Simulation summary

r2SCAN+rVV10 predicts that the (110) surface of Cd4TeS3 in P-43m has a semilocal electron affinity of 4.81 eV and a semilocal ionisation energy of 5.96 eV.

r2SCAN+rVV10 gives the (311) surface of LaBi3Ti3O12 in Pc (remark: from the mean of two faces 0.5 eV apart; a learned potential puts a cut that couldn't be used 0.12 J/m² lower) a semilocal electron affinity of 4.00 eV and a semilocal ionisation energy of 6.83 eV.

r2SCAN+rVV10 predicts that the (101) surface of KBaVO$_4$ in Pnma (remark: about 0.9 eV less on a face of like energy) has a semilocal electron affinity of 1.67 eV and a semilocal ionisation energy of 6.08 eV.

r2SCAN+rVV10 predicts that the (01$\bar{1}$1) surface of lutetium oxysulfide in P$\bar{3}$m1 has a semilocal electron affinity of 2.25 eV and a semilocal ionisation energy of 5.73 eV.

r2SCAN+rVV10 gives the (11$\bar{1}$) surface of Mg$_2$Cd$_2$Te$_3$Se in C2 a semilocal electron affinity of 3.94 eV and a semilocal ionisation energy of 5.90 eV.

r2SCAN+rVV10 predicts that the (010) surface of Cs$_2$SbF$_5$ in Cmcm has a semilocal electron affinity of -0.14 eV and a semilocal ionisation energy of 5.29 eV.

r2SCAN+rVV10 gives the (010) surface of LiTlCdSe3 in Cm a semilocal electron affinity of 5.10 eV and a semilocal ionisation energy of 6.03 eV.

r²SCAN gives the (110) surface of MgAl$_2$SiN$_4$ in I$\bar{4}$2m (remark: from the mean of two faces 0.8 eV apart) a semilocal electron affinity of 2.30 eV and a semilocal ionisation energy of 6.10 eV.

r²SCAN predicts that the (100) surface of Ca$_3$Mo$_2$O$_7$ in Cmc2$_1$ has a semilocal electron affinity of 1.59 eV and a semilocal ionisation energy of 2.04 eV.

r2SCAN+rVV10 gives the (110) surface of chalcopyrite CdSiAs2 in I-42d a semilocal electron affinity of 3.99 eV and a semilocal ionisation energy of 5.14 eV. When CdSiAs2 (chalcopyrite, I-42d) is measured, the electron affinity is 3.85 eV.

r2SCAN+U+rVV10 predicts that the (10$\bar{1}$4) surface of InCr(BO$_3$)$_2$ in R$\bar{3}$ has a semilocal electron affinity of 3.53 eV and a semilocal ionisation energy of 7.07 eV.

r²SCAN predicts that the (010) surface of M-gadolinium tantalate has a semilocal electron affinity of 3.10 eV and a semilocal ionisation energy of 7.70 eV.

r²SCAN predicts that the (001) surface of scheelite gadolinium niobate has a semilocal electron affinity of 3.23 eV and a semilocal ionisation energy of 7.64 eV.

r2SCAN+rVV10 gives the (110) surface of ordered Mg$_{0.25}$Zn$_{0.75}$Se in I$\bar{4}$2m a semilocal electron affinity of 3.93 eV and a semilocal ionisation energy of 6.12 eV.

r2SCAN+rVV10 predicts that the (010) surface of LiCuSe$_2$ in Pnnm has a semilocal electron affinity of 5.32 eV and a semilocal ionisation energy of 5.50 eV.

r2SCAN+rVV10 predicts that the (0001) surface of MoSe2 in P63/mmc has a semilocal electron affinity of 4.23 eV and a semilocal ionisation energy of 4.99 eV.

r2SCAN+rVV10 gives the (110) surface of chalcopyrite MgSnAs$_2$ in I$\bar{4}$2d (remark: about 0.3 eV less on a face of like energy) a semilocal electron affinity of 4.33 eV and a semilocal ionisation energy of 5.34 eV.

r²SCAN gives the (110) surface of trirutile zinc tantalate a semilocal electron affinity of 4.18 eV and a semilocal ionisation energy of 7.63 eV.

r2SCAN+rVV10 gives the (103) surface of lanthanum oxytelluride in I4/mmm a semilocal electron affinity of 1.85 eV and a semilocal ionisation energy of 4.35 eV.

r2SCAN+rVV10 gives the (010) surface of La$_2$GaN$_3$ in C2/c (remark: about 1.5 eV more on a face of like energy) a semilocal electron affinity of 0.45 eV and a semilocal ionisation energy of 2.51 eV.

r2SCAN+U+rVV10 gives the (121) surface of perovskite yttrium chromite a semilocal electron affinity of 2.84 eV and a semilocal ionisation energy of 5.84 eV.

r2SCAN+rVV10 predicts that the (01$\bar{1}$5) surface of TlScF$_6$ in R$\bar{3}$ (remark: about 0.5 eV more on a face of like energy) has a semilocal electron affinity of 5.67 eV and a semilocal ionisation energy of 10.28 eV.

r2SCAN+rVV10 gives the (001) surface of ordered Sc$_{0.125}$Al$_{0.875}$N in Cm a semilocal electron affinity of 0.96 eV and a semilocal ionisation energy of 5.59 eV.

r²SCAN gives the (100) surface of PrScO3 in Pnma (remark: 4f levels left out) a semilocal electron affinity of 1.46 eV and a semilocal ionisation energy of 6.36 eV.

r2SCAN+rVV10 predicts that the (110) surface of Er2Ti2O7 in Fd-3m (remark: 4f levels left out) has a semilocal electron affinity of 3.12 eV and a semilocal ionisation energy of 6.40 eV.

r2SCAN+rVV10 gives the (100) surface of Zn(NO$_3$)$_2$·2H$_2$O in P2$_1$/c a semilocal electron affinity of 4.05 eV and a semilocal ionisation energy of 7.93 eV.

r2SCAN+rVV10 gives the (001) surface of AgIn$_2$AsSe$_2$ in I$\bar{4}$m2 a semilocal electron affinity of 5.04 eV and a semilocal ionisation energy of 5.17 eV.

r2SCAN+rVV10 predicts that the (11$\bar{2}$0) surface of cesium hexafluorobismuthate in R$\bar{3}$ has a semilocal electron affinity of 6.21 eV and a semilocal ionisation energy of 10.14 eV.

r2SCAN+rVV10 predicts that the (110) surface of Ca2ZrTiSi2O10 in P-1 has a semilocal electron affinity of 3.79 eV and a semilocal ionisation energy of 7.49 eV.

r2SCAN+rVV10 predicts that the (111) surface of monoclinic bismuth scandate has a semilocal electron affinity of 2.43 eV and a semilocal ionisation energy of 5.57 eV.

r2SCAN+rVV10 gives the (001) surface of K$_2$MnF$_8$ in Pnma (remark: the crystal distorts in a learned potential) a semilocal electron affinity of 8.03 eV and a semilocal ionisation energy of 8.69 eV.

r2SCAN+rVV10 predicts that the (001) surface of stannite Cu$_2$CdSnTe$_4$ has a semilocal electron affinity of 4.50 eV and a semilocal ionisation energy of 4.68 eV.